Calculated properties

DFT-r2SCAN gives Sc2RuSn2 in C2/m, no. 12 an interband ε2 at 3 eV of 13 and an interband ε2 at 5 eV of 8.6.

DFT-r2SCAN gives K3Pd2H4 in Cmcm, no. 63 an interband ε2 at 3 eV of 1.6 and an interband ε2 at 5 eV of 2.2.

DFT-r2SCAN gives LaY5Au6 in Cmmm an interband ε2 at 3 eV of 5.5 and an interband ε2 at 5 eV of 7.1.

DFT-r2SCAN predicts that Sc2Ni3Ge in R-3m, no. 166 has an interband ε2 at 0.5 eV of 88, an interband ε2 at 0.75 eV of 53, an interband ε2 at 1 eV of 31, an interband ε2 at 1.25 eV of 26, an interband ε2 at 1.5 eV of 24 and an interband ε2 at 2 eV of 16.